| formula | symmetry | system | method | remark | density of electronic states g(E) within roughly 0.4 eV on either side of the Fermi level [states/eV per atom] |
|---|---|---|---|---|---|
| cubic titanium aluminum nitride (Ti6Al2N) | Fm-3m | Hf(Ti), 1 in 24 | HSE | doubtful: the cells may differ in a second way, such as a distortion that only some of them made, so their differences needn't come from the stated change | 0.638 |
| tetragonal barium ruthenium zinc nitride (Ba2RuZnN) | P4/mmm | - | GAM | - | 0.576 |